B4 ZnO, N on the O site adjacent to Ga on the Zn site, charge +1, spin 1/2, about Cs symmetry, nucleus: O with 4 Zn at 1.93 to 2.00 Å, 3.31 Å from the atom with the most spin, mean of 2 alike; r²SCAN on HSE06 geometries; nuclear quadrupole coupling constant of ¹⁷O -0.50 MHz; atomic spin population (Voronoi partitioning) 0.023 electrons
an extra Fe atom in hydrogenated amorphous silicon nitride (SiN:H) with 20% H, charge +3, mean over cells' lowest sites; r2SCAN (remark: this method missed its lab check; the glass is a bond-switching model; the guest binds to a flaw of the glass in some cells); shortest Fe–X distance (X = any atom) 1.91 Å
monolayer of GaInTe3 adopting the α-In2Se3 structure, layer sequence Te–In–Te–Ga–Te from top to bottom, AbCaB (6-fold/6-fold, centred middle anion) vs. polar phase with 4-fold metal at bottom, cell fixed at the polar one; r2SCAN (remark: not checked against measurements; the gap closes away from the polar form, so it's sensitive to the k-mesh); total energy minus that of the polar structure 589.33 meV per 5-atom cell
4H-SiC(0001), with one H on each top Si atom, etch step (*C)Si(OH)3 + H2O(g) + H2O(g) → *CH + H2O(g) + Si(OH)4(g) (H2O breaking the last Si-C back bond, with a second H2O as the proton's relay; once the site has reacted with 2 H2O), 0.98 nm² cell; RPBE//r²SCAN+rVV10 (remark: not checked against measurements; on the hexagonally stacked one of this polytype's two terraces); ΔE_ads of the co-adsorbed reactant pair (negative if favorable) -0.48 eV
clean β-Si3N4(0001) slab, Co atom (bonded to 4 C and Co, and to N and Si of the surface) of intact adsorbed dicobalt hexacarbonyl tert-butylacetylene, at a coverage of 0.67/nm²; PBEsol ΔSCF on r²SCAN+rVV10 geometries (remark: its lab check passed, but had no case like this; the surface is metastable, as it has a lower form; partly dissociated, with a bond stretched by over 18%; its calibration, in a metal, may not carry over; at best metastable, as a reacted form is lower; a bond of the surface opens; less sure for a transition metal in a compound); Co 2p3/2 BE (vs. E_vac of the adsorbate-free surface, one-point calibration to experiment) 785.27 eV
Al3Ti (space group No. 139), Os diffusion via vacancies, starting from an Os_Al–V_Al pair, whose minimum-energy arrangement puts Os on the Ti sublattice; r2SCAN; Bader charge on Os in the most stable configuration -3.82 e; magnetic moment of the osmium atom in the minimum-energy configuration 0 μ_B; relaxation volume Ω_rel of the lowest-energy state -8.3 Å^3; d_min(Os-Al) in the lowest-energy configuration 2.55 Å; d_min(Os-Ti) in the lowest-energy configuration 2.70 Å
freestanding (001)-oriented HfO2 thin film 6 cation layers thick, cut from the ferroelectric orthorhombic Pca2_1 phase, 26 Å² surface cell, each face with 1 O replaced at 2 F per O, polar along [001], faces identified by polarization as cut; r²SCAN+rVV10 (remark: not checked against measurements; the film left that phase as it relaxed, and what it became depends on the search; rough, as the bare film leaves this phase); E(products) − E(reactants) per O replaced by 2 F when the clean slab reacts with HF and liberates H2O -2.960 eV
adsorbed Hf monomer at a type-B step (triangular microfacet) on Pd(111); transition-state theory on PBEsol (remark: the same calculation in r2SCAN+rVV10 missed its lab check on barriers; the adatom is metastable, as it's lower once it enters or rearranges the surface; the program warned about an electronic state; only a scale, as the barrier is under 3 kT); adatom jump rate per path on the terrace at 250 °C 2.5e+11 s⁻¹; adatom jump rate per path on the terrace at 400 °C 4.1e+11 s⁻¹
amorphous In-Ga-Zn oxide (In:Ga:Zn = 4:1:1), In atom (bonded to 5 O and 1 H; to 5 O without the defect; 2.09 Å from the defect) at interstitial H (charge -1; as H on metal; nearest metals In at 1.8 Å, In at 2.1 Å, Zn at 3.0 Å, In at 3.1 Å and In at 3.4 Å); HSE06 on r²SCAN geometries (remark: such values missed their lab check, which had only other elements; a learned potential made the glass; usually not the lowest form at this charge); quadrupole coupling constant C_Q of ¹¹⁵In -372 MHz
amorphous In-Zn mixed oxide with a molar In-to-Zn ratio of 1:3, In atom (bonded to 4 O; to 5 O without the defect; 2.48 Å from the defect) at an O vacancy (charge +2; the missing O was bonded to 1 In and 3 Zn; nearest metals Zn at 2.3 Å, Zn at 2.3 Å, Zn at 2.5 Å, In at 2.5 Å and Zn at 3.1 Å); HSE06 on r²SCAN geometries (remark: such values missed their lab check, which had only other elements; a learned potential made the glass; includes a lasting rearrangement of the glass); quadrupole coupling constant C_Q of ¹¹⁵In 465 MHz
vapor-phase ligand metathesis of TiHCl3 with SiH4 giving TiH2Cl2 and SiH3Cl; CCSD(T)//ωB97X-D3(BJ) (remark: not checked against measurements); molar reaction enthalpy ΔrH at T = 298 K 117.4 kJ mol⁻¹
amorphous In-Ga-Zn oxide (In:Ga:Zn = 2:1:3), Zn atom (bonded to 4 O; 3.70 Å from the defect) at an O vacancy (charge 0; the missing O was bonded to 2 In and 2 Zn; nearest metals In at 1.6 Å, Zn at 1.8 Å, In at 2.3 Å, Zn at 2.5 Å and Zn at 3.4 Å); r2SCAN (remark: not checked against measurements; a learned potential made the glass; with the core hole its sign may differ); initial-state Zn 1s core-level binding energy shift relative to the Zn average in the defect-free film -0.27 eV; initial-state ΔBE(Zn 1s) vs. the same atom without the defect 0.10 eV
aqueous cleavage of the Si-H bond of Si(OSiH3)2(SiH3)-H (a cluster model of silicon's native oxide) by HF with H3O⁺, 3 additional explicit water molecules, 1 M preassociated etchant, associative pathway; ωB97M-V/SMD//B3LYP-D4 (remark: this method missed its lab check); gas-phase electronic energy term in the Gibbs free energy barrier ΔG‡ at 25 °C 32.3 kJ mol⁻¹; implicit solvation contribution to the free energy barrier at 25 °C -16.6 kJ mol⁻¹; ΔZPE term of the free-energy barrier ΔG‡ at 25 °C 7.5 kJ mol⁻¹; thermal enthalpy contribution to ΔG‡ at 25 °C -1.9 kJ mol⁻¹; entropic component of the activation free energy (−TΔS, 25 °C) 62.2 kJ mol⁻¹
H2O* on tmm-precovered Ru(10-15) (2.2 tmm/nm²), 1.35 nm² cell, tmm: trimethylenemethane; rev-vdW-DF2 (remark: this method missed its lab check on clean surfaces; the layer rearranges into a lower form than its reference; the search may have missed a lower arrangement of the layer); adsorption energy E_ads (negative = bound) -0.57 eV; change in adsorption energy relative to the clean surface (positive = weaker binding) 0.26 eV
(110)-oriented CuCl surface, ligand transfer Cl* + Sn(acac)2 → acac* + SnCl(acac), which hands acac to a top Cu atom (originally bonded to 3 Cl), 1.60 nm² supercell; rev-vdW-DF2//r²SCAN+rVV10 (remark: r2SCAN+rVV10 missed its lab check on barriers; a higher saddle may lie on the way; a lower path may exist; the saddle may be that of another motion; the whole slab distorted, so it may not be the real surface); activation energy Ea, referenced to the adsorbed state 1.31 eV; energy of the TS referenced to the separated reactants 0.29 eV; reverse barrier from the adsorbed products 0.64 eV
OH-covered m-ZrO2(001) with 7.5 nm⁻² bridge-bonded OH, after one-for-one F-for-OH exchange of 5.6 OH nm⁻², reaction OH(surface) + HF(g) → F(surface) + H2O(g), 1.07 nm² supercell; HSE06//r²SCAN+rVV10 (remark: not checked against measurements); mean reaction energy between zero coverage and this coverage -0.45 eV; average reaction energy from 3.7 per nm² to this coverage -0.38 eV